Formula & Symmetry & Case & Method & Calculated smallest direct gap [eV] \\
\hline
MgCu2SiSe4 & Pmn21 & +2.4% uniaxial strain along [010] & HSE06 & 2.077 \\